Mn$_2$ZnC (space group P6$_3$/mmc, #194), Vac$_{Zn}^{0}$ defect, relative to the pure elements, supercell of 32 atoms by r²SCAN+rVV10 → energy of formation 1.96 eV
Ga2Al4AsSb5 (space group P3m1), neutral Ga-on-Al antisite (site 3 of 4), 36-atom cell, from the pure elements by r2SCAN meta-GGA → energy of formation 0.30 eV
ordered CaSn$_{0.5}$Ge$_{0.5}$Se$_2$ (space group P2/m, #10), Vac$_{Sn}^{0}$ defect, relative to the pure elements, supercell of 32 atoms by DFT (PBEsol) → energy of formation 1.59 eV
Nb3Zn (space group Pm-3n), neutral Zn vacancy, 32-atom cell, Nb-rich by MACE-MPA-0 (machine-learned potential) → energy of formation 2.40 eV
Si$_5$CGe$_4$ (space group I$\bar{4}$, #82), Si$_{Ge}^{0}$ defect, relative to the pure elements, supercell of 40 atoms by DFT (PBEsol) → energy of formation -0.04 eV
Cs2BiCl5 (space group I4mm), neutral Cl interstitial, 32-atom cell, from the pure elements by HSE06 hybrid DFT → energy of formation 0.18 eV
SnGe$_5$Si$_8$ (space group R3m, #160), Vac$_{Si}^{0}$ defect (site 8 of 8), relative to the pure elements, supercell of 42 atoms by HSE06 hybrid DFT (remark: doubtful: it includes the strain energy of another functional's geometry) → energy of formation 3.97 eV
Sr2MgRhO6 (space group I4/m), neutral Sr vacancy, 30-atom cell, from the pure elements by vdW-DF2 (remark: not the ground state; doubtful: it includes the strain energy of another functional's geometry) → energy of formation 8.38 eV